[DFT (PBEsol)] Si2GeSn (space group Pmm2), Bi dopant on a Sn site (next to 2 Ge and 2 Sn), 1 out of 8: near-Fermi-level density of states (DOS, window half-width ≈ 0.4 eV) = 0.195 states/eV per atom
[DFT (PBEsol)] La3GeN (space group C2/m): near-Fermi-level density of states (DOS, window half-width ≈ 0.4 eV) = 0.685 states/eV per atom
[hybrid DFT (HSE06)] Ag2V3S6Te (space group P-62m), N dopant on a S site (4-fold site), with 5.56% nitrogen: near-Fermi-level density of states (DOS, window half-width ≈ 0.4 eV) = 0.269 states/eV per atom
[hybrid DFT (HSE06)] La3Y3ScSe8 (space group R-3m), neutral Se-site vacancy (5-fold site), periodic cell with 30 atoms: near-Fermi-level density of states (DOS, window half-width ≈ 0.4 eV) = 0.383 states/eV per atom
[hybrid DFT (HSE06)] In5Ga2Sn4 (space group C2/m), neutral In vacancy (9-fold site), 33-atom cell: near-Fermi-level density of states (DOS, window half-width ≈ 0.4 eV) = 0.415 states/eV per atom
[r2SCAN+SOC] Ti2MoAu (space group Fm-3m), neutral Ti-site vacancy, periodic cell with 32 atoms: near-Fermi-level density of states (DOS, window half-width ≈ 0.4 eV) = 0.730 states/eV per atom
[BEEF-vdW] BaRh6Si4 (space group P-6m2): near-Fermi-level density of states (DOS, window half-width ≈ 0.4 eV) = 0.370 states/eV per atom
[r2SCAN-L] SrY3In4 (space group P4/mmm): near-Fermi-level density of states (DOS, window half-width ≈ 0.4 eV) = 0.588 states/eV per atom
[DFT-LDA] Ni4CuIn (space group F-43m) (remark: not the ground state; doubtful): near-Fermi-level density of states (DOS, window half-width ≈ 0.4 eV) = 1.007 states/eV per atom
[hybrid DFT (HSE06)] WTi2VO8 (space group Cmmm) (remark: not the ground state): near-Fermi-level density of states (DOS, window half-width ≈ 0.4 eV) = 0.163 states/eV per atom, spin polarisation of the electronic states near the Fermi level = 85.00 %, largest atomic spin magnetic moment = 1.768 μ_B
[DFT-LDA] Au4Pd3 (space group Immm): near-Fermi-level density of states (DOS, window half-width ≈ 0.4 eV) = 0.734 states/eV per atom
[hybrid DFT (HSE06)] Ba6O5F (space group C2/m), Se dopant on an O site (site 2 of 3), 1 out of 15: near-Fermi-level density of states (DOS, window half-width ≈ 0.4 eV) = 0.180 states/eV per atom